We ran r²SCAN on RbNa₂AgO₂ [Pnnm] and found that its Rb-site Vzz is 9.23 ×10²¹ V/m², its EFG asymmetry parameter η at the Rb site is 0.37, its magnitude of the Rb quadrupole coupling constant is 29.8 MHz, its highest zero-field quadrupole resonance frequency of the Rb nuclei is 15.2 MHz, its Na-site Vzz is 2.93 ×10²¹ V/m² and its EFG asymmetry parameter η at the Na site is 0.12.
We ran r²SCAN on Y2Ag2GeSi [P-6m2] and found that its Y-site Vzz is -0.83 ×10²¹ V/m², its EFG asymmetry parameter η at the Y site is 0.00, its Ge-site Vzz is -1.32 ×10²¹ V/m², its EFG asymmetry parameter η at the Ge site is 0.00, its magnitude of the Ge quadrupole coupling constant is 6.27 MHz and its highest zero-field quadrupole resonance frequency of the Ge nuclei is 1.05 MHz.
We ran r²SCAN+rVV10 on C6H18ClN3O7S [P31c] and found that its N-site Vzz is 2.40 ×10²¹ V/m², its EFG asymmetry parameter η at the N site is 0.13, its magnitude of the N quadrupole coupling constant is 1.18 MHz, its highest zero-field quadrupole resonance frequency of the N nuclei is 0.927 MHz, its S-site Vzz is 1.03 ×10²¹ V/m² and its EFG asymmetry parameter η at the S site is 0.00.
When KNa₄BiO₅ [C2/m] is calculated with r²SCAN, the K-site Vzz is 8.35 ×10²¹ V/m², the EFG asymmetry parameter η at the K site is 0.92, the magnitude of the K quadrupole coupling constant is 12.2 MHz, the highest zero-field quadrupole resonance frequency of the K nuclei is 6.90 MHz, the Bi-site Vzz is 45.7 ×10²¹ V/m² and the EFG asymmetry parameter η at the Bi site is 0.13.
When TlGaSiO₄ [P31c] is calculated with r²SCAN, the Tl-site Vzz is -3.76 ×10²¹ V/m², the EFG asymmetry parameter η at the Tl site is 0.00, the Ga-site Vzz is 1.64 ×10²¹ V/m², the EFG asymmetry parameter η at the Ga site is 0.00, the magnitude of the Ga quadrupole coupling constant is 6.76 MHz and the highest zero-field quadrupole resonance frequency of the Ga nuclei is 3.38 MHz.
We ran r²SCAN on CaY₂Al [Immm] and found that its Ca-site Vzz is 2.50 ×10²¹ V/m², its EFG asymmetry parameter η at the Ca site is 0.53, its magnitude of the Ca quadrupole coupling constant is 2.46 MHz, its highest zero-field quadrupole resonance frequency of the Ca nuclei is 0.512 MHz, its Y-site Vzz is 9.41 ×10²¹ V/m² and its EFG asymmetry parameter η at the Y site is 0.29.
When ordered NbTe₀.₅Se₁.₅ [P3m1] is calculated with r²SCAN+rVV10, the Te-site Vzz is -17.1 ×10²¹ V/m² and the EFG asymmetry parameter η at the Te site is 0.00.
When La5Zn2O2 [Ima2] is calculated with r²SCAN+rVV10, the Zn-site Vzz is 3.02 ×10²¹ V/m², the EFG asymmetry parameter η at the Zn site is 0.49, the magnitude of the Zn quadrupole coupling constant is 8.90 MHz and the highest zero-field quadrupole resonance frequency of the Zn nuclei is 2.56 MHz.
When La₈GeP₅ [I4̄] is calculated with r²SCAN+rVV10, the Ge-site Vzz is 1.92 ×10²¹ V/m², the EFG asymmetry parameter η at the Ge site is 0.00, the magnitude of the Ge quadrupole coupling constant is 9.09 MHz and the highest zero-field quadrupole resonance frequency of the Ge nuclei is 1.51 MHz.
When Y₄Ni₃FeO₁₂ [P1̄] is calculated with r²SCAN+U, the Fe-site Vzz is 2.70 ×10²¹ V/m² and the EFG asymmetry parameter η at the Fe site is 0.55.
When LiBiPd2O4 [P4/nmm] is calculated with r²SCAN, the Li-site Vzz is -0.05 ×10²¹ V/m², the EFG asymmetry parameter η at the Li site is 0.00, the magnitude of the Li quadrupole coupling constant is 0.048 MHz, the highest zero-field quadrupole resonance frequency of the Li nuclei is 0.024 MHz, the Bi-site Vzz is -44.2 ×10²¹ V/m² and the EFG asymmetry parameter η at the Bi site is 0.00.
When LaPt₄Zn [P6̄m2] is calculated with r²SCAN, the La-site Vzz is 7.84 ×10²¹ V/m², the EFG asymmetry parameter η at the La site is 0.00, the magnitude of the La quadrupole coupling constant is 39.0 MHz, the highest zero-field quadrupole resonance frequency of the La nuclei is 8.37 MHz, the Zn-site Vzz is -9.03 ×10²¹ V/m² and the EFG asymmetry parameter η at the Zn site is 0.00.